[hybrid DFT (HSE06)] Hf4CrCN4 [I4mm]: net magnetization = 0.33 μ_B/atom
[DFT (PBEsol)] Mn₄Fe₂GaGe [#47]: volume per atom = 11.6 Å³ per atom
[DFT (PBEsol)] V₂TaC₂ [#15], in the Zr₂TaC₂ lattice: longitudinal sound velocity v_l (polycrystalline) = 4.178 km/s, aggregate shear-wave velocity V_S = 3.101 km/s, elastic Debye temperature θ_D = 407.9 K
[rVV10] C₈H₇SbTe₂ [#4], (001) biaxial strain, ε = -0.5% (remark: doubtful: the cell isn't fully relaxed): volume per atom = 14.1 Å³ per atom
[LDA+U] Eu2MnH6 [P-3m1], on the lattice of Eu2MgH6: net magnetization = 1.67 μ_B/atom
[DFT (r2SCAN)] Sr3Ga2Cu2O5Se2 [I4/mmm]: enthalpy of formation = -2.05 eV atom⁻¹
[DFT-LDA] Sr₂CoCuP₂ [#187]: D(E) averaged from about 0.2 eV below to about 0.2 eV above E_F = 0.665 states/eV per atom
[DFT (PBEsol)] Hf2InO [P63/mmc]: enthalpy of formation = -1.32 eV atom⁻¹